First-principles data

Q: What does HSE06, as a correction to r2SCAN+U+rVV10 give for the (010) surface of NiWO4 (P2/c)?
A: The HSE06 depth of the valence band maximum below the vacuum level is 7.53 eV and the EA (HSE06, most stable surface) is 3.57 eV.

Q: What does r2SCAN+rVV10 give for CsAgHfTe2S (P21/m)?
A: The density is 6.50 g/cm3, the decomposition energy (negative if stable) is -8 meV/atom and the E_coh is 4.26 eV per atom.

Q: What does vdW-DF-cx give for Hf2Bi2N (R-3m)?
A: The volume is 21 Å3/atom.

Q: What does r²SCAN give for the (011) surface of B19 MoIr (Pmma)?
A: The workfunction is 4.6 eV.

Q: What does r2SCAN+rVV10 give for tetragonal Bi1 Th1 Zr1 (I4/mmm)?
A: The E_form is -0.5 eV per atom.

Task: estimate the the study of doping limits (r2SCAN, against HSE06's band edges) result for pyrochlore Y2Ti2O7.
Answer: p-type dopability limit above the valence band edge 1.57 eV and E_C − E_F at the n-type doping limit 0.43 eV

Task: estimate the r²SCAN result for Th2MnIr2 (Immm).
Answer: E_form -0.8 eV per atom

Task: estimate the r2SCAN+rVV10, against HSE06's band edges result for interstitial H in marcasite-type OsAs2.
Answer: H⁺ interstitial formation energy at the valence band edge 0.71 eV

Q: What does r2SCAN+rVV10 give for Sn2(OH)Cl2F3 (P1)?
A: The density is 4.13 g/cm3, the decomposition energy (negative if stable) is 33 meV/atom and the E_coh is 3.80 eV per atom.

Q: What does r2SCAN, with a whole hole give for rhombohedral C1 N4 Zr5 (R-3m) (element: N, hole: whole)?
A: The first inflection point of the N K-edge with a full core hole is 397.4 eV, the photon energy of the first N K-edge NEXAFS peak (FCH) is 400.1 eV, the N K-edge XANES first-peak cross section (full core hole) is 1.536 Mb and the photon energy of the most intense N 1s NEXAFS resonance with a full core hole is 400.1 eV.

Task: estimate the DD-r2SCANH with spin-orbit coupling result for trigonal Cr1 In1 Nb1 O7 (P-3).
Answer: computed band gap E_g 4.4 eV

Q: What does r2SCAN+rVV10 give for the (100) facet of cubic Ba1 K1 O6 Pd1 Ta1 (F-43m) (remark: may be polar)?
A: The surface energy γ is 1.3 J/m2.

Task: estimate the r²SCAN result for the (001) facet of orthorhombic Co1 Ga1 Mg1 O4 (Imma).
Answer: adsorption energy for H2O bound to a cationic metal or metalloid centre -1.37 eV, adsorption energy for CO bound to a cationic metal or metalloid centre -1.39 eV and E_ads(CO) − E_ads(H2O) on a metal or metalloid ion -0.02 eV

Task: estimate the HSE06+D3 result for trigonal F1 H1 Mg3 O4 Zn1 (P-3m1).
Answer: volume 9 Å3/atom

Task: estimate the HSE06 result for monoclinic B2 O11 Sn4 (P2).
Answer: computed band gap E_g 2.8 eV

Task: estimate the r²SCAN result for Hf2Zn2N (P-3m1).
Answer: density 10.76 g/cm3, decomposition energy (negative if stable) 107 meV/atom, E_coh 4.93 eV per atom and DOS at the Fermi level 0.23 per eV per atom

Q: What does r²SCAN give for MnGaN2 (I-42d)?
A: The density is 5.53 g/cm3, the decomposition energy (negative if stable) is 192 meV/atom and the E_coh is 4.34 eV per atom.

Task: estimate the r²SCAN result for the (110) facet of andalusite-type Al2GeO5.
Answer: valence band maximum below the vacuum level 7.9 eV

Task: estimate the r²SCAN result for the (11-20) facet of hexagonal Ir1 Ni1 Sn1 (P6_3/mmc) (remark: on (11−20), S nearest to Ni, H to Ir).
Answer: H2S dissociation barrier relative to the adsorbed molecule at the r2SCAN level 0.05 eV and E_TS for H2S dissociation in r2SCAN -0.51 eV

Task: estimate the GGA-PBEsol result for the (20-1) facet of monoclinic O1 V3 (C2/m).
Answer: surface energy γ 2.5 J/m2

Task: estimate the r2SCANh result for hexagonal ZnTiO3.
Answer: total magnetic moment per atom 0.0 μB/atom

Task: estimate the HSE06 result for RbLaSi2Te2O12 (P312).
Answer: computed band gap E_g 5.4 eV

Q: What does r2SCAN+rVV10 give for tetragonal Bi1 Ca1 Mg1 (I4/mmm)?
A: The volume is 28 Å3/atom.

Q: What does r²SCAN give for CaYAlO4 (Aem2)?
A: The total magnetic moment per atom is 0.0 μB/atom.

Q: What does r²SCAN give for tetragonal Ba1 Co2 P2 (I4/mmm) (remark: the magnetic order is undecided)?
A: The total magnetic moment per atom is 0.2 μB/atom.

Q: What does r²SCAN give for tetragonal Hf1 O4 Zr1 (I4_1/a)?
A: The total magnetic moment per atom is 0.0 μB/atom.

Task: estimate the r²SCAN result for Ni4Zn3Sn (Pmmn).
Answer: density 9.10 g/cm3, decomposition energy (negative if stable) 51 meV/atom, E_coh 3.48 eV per atom and DOS at the Fermi level 0.48 per eV per atom

Task: estimate the r2SCAN+rVV10 result for the (22-3) facet of monoclinic Cd1 Mg3 Se3 Te1 (Cm) (atoms: as cut, against: water) (remark: from the mean of two faces 0.3 eV apart).
Answer: ionization potential (semilocal DFT) 5.34 eV, depth of the conduction band minimum below the vacuum level in semilocal DFT 2.91 eV, height of the semi-local DFT conduction band edge above the water reduction level at pH 7 1.11 eV, VBM depth below the O₂/H₂O level at pH 7 (semi-local functional) 0.09 eV and lower of the HER and OER driving forces at pH 7 without a hybrid functional 0.09 eV

Q: What does r²SCAN give for the (0001) facet of hexagonal Ag1 Ga3 Zr5 (P6_3/mcm)?
A: The surface energy γ is 1.8 J/m2.

Q: What does r²SCAN give for Mo3Au2N2 (P63/mmc)?
A: The volume is 13 Å3/atom.

Task: estimate the r²SCAN result for cubic Nb1 O1 (Pm-3m).
Answer: density 7.23 g/cm3, decomposition energy (negative if stable) -51 meV/atom, E_coh 6.85 eV per atom and DOS at the Fermi level 0.35 per eV per atom
Experiment gives it a density of 7.3 g/cm³ (cubic, theoretical density) and a cohesive energy of 7.3 eV per atom (heat of atomization of crystalline solid).

Q: What does r²SCAN give for Ba4Ti3O10 (Fmm2)?
A: The density is 5.95 g/cm3, the decomposition energy (negative if stable) is 4 meV/atom and the E_coh is 6.32 eV per atom.